Calculated properties

Sn(110) (I41/amd) on a Ti3AlC2(0001) (P63/mmc) substrate was studied in r2SCAN+rVV10, where its separation work equals 3.16 J m⁻², its shortest nearest-neighbour distance across the interface equals 2.78 Å and its work function difference (Sn minus Ti3AlC2) equals -0.269 eV.

Within r2SCAN+rVV10, Fm-3m HfN(100) on P63/mmc Nb2AlC(0001) is found to have a separation work of 3.05 J m⁻², a shortest nearest-neighbour distance across the interface of 2.76 Å and a work function difference (HfN minus Nb2AlC) of -2.62 eV.

PdCoO2(0001) (R-3m) on a ScTaO4(110) (P2/c) substrate was studied in r2SCAN+rVV10 (remark: this method failed a lab check: work of separation), where its separation work equals 1.83 J m⁻².

ZnSb2O6(101) (P42/mnm) on TiO2(101) (P42/mnm), fit 2 was studied in r2SCAN+rVV10 with HSE06 band edges, where its barrier height for holes going from ZnSb2O6 to TiO2 equals -0.288 eV and its barrier height for electrons going from TiO2 to ZnSb2O6 equals -0.851 eV.